DFT results

HSE06-D3(BJ)//r2SCAN+rVV10 with a ωB97M-V cluster correction gives the reaction SiH3(g) + H* → SiH4(g) (abstraction by a radical) at a surface Si atom that is rebonded to a step on H-covered Si(001)-2×1 with rebonded SB steps (4.73 nm² cell) (remark: r2SCAN+rVV10 missed its lab check on barriers; a barrierless path may exist) a ΔE‡ measured from the infinitely separated reactants of -0.08 eV and an energy barrier of the reverse surface reaction, from adsorbed products of 0.76 eV.
B2GP-PLYP-D3(BJ)//ωB97X-D3(BJ) gives the gas-phase dissociation P(iPr)3 → P(iPr)2 + iPr (remark: not checked against measurements) a ΔE_diss(0 K) of 2.70 eV.
r2SCAN+rVV10 predicts that the band of the symmetric C-H stretch of CH3 bonded to N (2 modes per cell) at the reacting site after the step Si-H* + Hf(NEtMe)4 → Si-Hf(NEtMe)3* + HNEtMe on hydrogen-terminated Si0.5Ge0.5(100) (2×1 reconstruction, one hydrogen atom at each end of every dimer) (1.2 nm² cell) (remark: one random arrangement of the alloy; the product may have lower forms) has a harmonic vibrational frequency of the band's lowest mode of 2912 cm-1, a harmonic vibrational frequency of the band's highest mode of 2933 cm-1, a band position in the harmonic approximation with the electric vector perpendicular to the surface of 2913 cm-1 and a harmonic wavenumber for an electric field parallel to the surface of 2927 cm-1.
optB88-vdW//rev-vdW-DF2 gives SiH2I2 on NbSi2(10-12) with Si termination and an F precoverage of 16.3 per nm² (1.53 nm² cell) (remark: the same calculation in rev-vdW-DF2 missed its lab check on clean surfaces; the surface itself rearranges; it may split as it lands; an adsorbate has partly split; an adsorbed state may be short-lived; the layer has a lower arrangement that the search missed; may include a further rebuilding of the surface; it binds differently on the clean surface) an E_ads − E_ads(clean surface), positive if weaker of 0.93 eV.
RPBE predicts that diffusion of interstitial S in Co [#194] (ferromagnetic, at the highest saddle for diffusion within the (001) plane, S next to 6 Co, host Co displaced off the lattice sites) has a QTAIM atomic charge q(S) of -0.67 e, a S Bader volume of 12.2 Å3, a magnetic moment on the S atom of 0.01 μB and a change in total magnetic moment relative to the perfect crystal of -2.8 μB.
optB88-vdW//rev-vdW-DF2 predicts that the reaction SiHCl3* → SiHCl2* + Cl* on Si-terminated C54-TiSi2(111) precovered with 8.8 CH3 per nm² (1.36 nm² cell) (remark: the same calculation in rev-vdW-DF2 missed its lab check on clean surfaces' barriers; the surface itself rearranges; the layer rearranges into a higher form than its reference, and a lower one may exist; may include a further rebuilding of the surface; a lower path may have been missed) has a forward barrier E_a,fwd, referenced to the adsorbed reactant of 2.25 eV and a saddle-point energy with respect to the gaseous reactant of 1.75 eV.
a collision-limit estimate on r2SCAN-D4//PBE0-D3(BJ) predicts that the gas-phase reaction NbCl5(NH3) → NbCl5 + NH3 (remark: not checked against measurements) has a log10(k∞,max/s⁻¹) at 200 °C of 5.6, a log10(k∞,max/s⁻¹) at 300 °C of 7.5 and a log10(k∞,max/s⁻¹) at 400 °C of 8.9.
DFT-r2SCAN predicts that ZrN [Fm-3m] (in tension along [111], other stresses relaxed) (remark: past the first instability in r2SCAN) has a length of the most stretched Zr–N bond at 20% tensile strain of 2.403 angstrom, a length of the most stretched Zr–N bond at 22.5% tensile strain of 2.423 angstrom, a length of the most stretched Zr–N bond at 25% tensile strain of 2.443 angstrom, a length of the most stretched Zr–N bond at 27.5% tensile strain of 2.465 angstrom, a length of the most stretched Zr–N bond at 30% tensile strain of 2.487 angstrom and a length of the most stretched Zr–N bond at 32.5% tensile strain of 2.509 angstrom.